Computed values

Q: What does r2SCAN give for cubic Nb6RuAl in Pm-3, #200?
A: The interband imaginary permittivity ε″ at 3 eV is 20 and the interband imaginary permittivity ε″ at 5 eV is 11.

Task: estimate the r2SCAN result for monoclinic LaRuAl11 in C2/m, #12.
Answer: interband imaginary permittivity ε″ at 0.5 eV 122, interband imaginary permittivity ε″ at 0.75 eV 86, interband imaginary permittivity ε″ at 1 eV 65, interband imaginary permittivity ε″ at 1.25 eV 54, interband imaginary permittivity ε″ at 1.5 eV 44 and interband imaginary permittivity ε″ at 2 eV 30

Task: estimate the r2SCAN result for La2RuPt3Ge4 in P-4m2.
Answer: interband imaginary permittivity ε″ at 0.5 eV 30, interband imaginary permittivity ε″ at 0.75 eV 39, interband imaginary permittivity ε″ at 1 eV 35, interband imaginary permittivity ε″ at 1.25 eV 27, interband imaginary permittivity ε″ at 1.5 eV 22 and interband imaginary permittivity ε″ at 2 eV 17

Task: estimate the r2SCAN result for ZrNiB4 in Pbam.
Answer: interband imaginary permittivity ε″ at 3 eV 12 and interband imaginary permittivity ε″ at 5 eV 10

Task: estimate the r2SCAN result for tetragonal CaSc2Au3 in P4/mmm, #123.
Answer: interband imaginary permittivity ε″ at 0.5 eV 57, interband imaginary permittivity ε″ at 0.75 eV 43, interband imaginary permittivity ε″ at 1 eV 17, interband imaginary permittivity ε″ at 1.25 eV 9.8, interband imaginary permittivity ε″ at 1.5 eV 9.3 and interband imaginary permittivity ε″ at 2 eV 5.5

Q: What does r2SCAN give for hexagonal YRh3 in P63/mmc, #194?
A: The interband imaginary permittivity ε″ at 3 eV is 16 and the interband imaginary permittivity ε″ at 5 eV is 7.0.

Q: What does r2SCAN give for orthorhombic NiRu3P2 in Pmc21, #26?
A: The interband imaginary permittivity ε″ at 3 eV is 17 and the interband imaginary permittivity ε″ at 5 eV is 10.

Q: What does r2SCAN give for La2MgZn in P4/mmm?
A: The interband imaginary permittivity ε″ at 0.5 eV is 60, the interband imaginary permittivity ε″ at 0.75 eV is 38, the interband imaginary permittivity ε″ at 1 eV is 34, the interband imaginary permittivity ε″ at 1.25 eV is 37, the interband imaginary permittivity ε″ at 1.5 eV is 27 and the interband imaginary permittivity ε″ at 2 eV is 20.

Task: estimate the r2SCAN result for monoclinic Mg2Pt2Zn3 in C2/m, #12.
Answer: interband imaginary permittivity ε″ at 3 eV 7.6 and interband imaginary permittivity ε″ at 5 eV 4.9

Q: What does r2SCAN give for cubic YCu6O8Cl in Fm-3m, #225?
A: The interband imaginary permittivity ε″ at 3 eV is 4.9 and the interband imaginary permittivity ε″ at 5 eV is 1.9.

Task: estimate the r2SCAN result for tetragonal LaPd2Sb2 in I4/mmm, #139.
Answer: interband imaginary permittivity ε″ at 0.5 eV 22, interband imaginary permittivity ε″ at 0.75 eV 42, interband imaginary permittivity ε″ at 1 eV 31, interband imaginary permittivity ε″ at 1.25 eV 21, interband imaginary permittivity ε″ at 1.5 eV 16 and interband imaginary permittivity ε″ at 2 eV 16

Q: What does r²SCAN+rVV10 give for cubic CeSb in Fm-3m, #225?
A: The interband imaginary permittivity ε″ at 3 eV is 11 and the interband imaginary permittivity ε″ at 5 eV is 9.4.

Q: What does r2SCAN give for HfZr3Rh2 in P4mm?
A: The interband imaginary permittivity ε″ at 3 eV is 16 and the interband imaginary permittivity ε″ at 5 eV is 10.

Task: estimate the r2SCAN result for orthorhombic Mg2ZnIn2 in Amm2, #38.
Answer: interband imaginary permittivity ε″ at 0.5 eV 92, interband imaginary permittivity ε″ at 0.75 eV 40, interband imaginary permittivity ε″ at 1 eV 40, interband imaginary permittivity ε″ at 1.25 eV 31, interband imaginary permittivity ε″ at 1.5 eV 24 and interband imaginary permittivity ε″ at 2 eV 23

Task: estimate the r2SCAN result for orthorhombic CaRhGe2 in Immm, #71.
Answer: interband imaginary permittivity ε″ at 0.5 eV 67, interband imaginary permittivity ε″ at 0.75 eV 42, interband imaginary permittivity ε″ at 1 eV 33, interband imaginary permittivity ε″ at 1.25 eV 25, interband imaginary permittivity ε″ at 1.5 eV 22 and interband imaginary permittivity ε″ at 2 eV 13

Q: What does r2SCAN give for ScHfRuGa in P4mm?
A: The interband imaginary permittivity ε″ at 0.5 eV is 19, the interband imaginary permittivity ε″ at 0.75 eV is 21, the interband imaginary permittivity ε″ at 1 eV is 24, the interband imaginary permittivity ε″ at 1.25 eV is 28, the interband imaginary permittivity ε″ at 1.5 eV is 33 and the interband imaginary permittivity ε″ at 2 eV is 25.